Simulation summary

Within DFT-r2SCAN, the Pt₄Cu (100) surface (I4/m, tetragonal) (9.1 Å thin film) is found to have a surface energy of 2.38 J/m².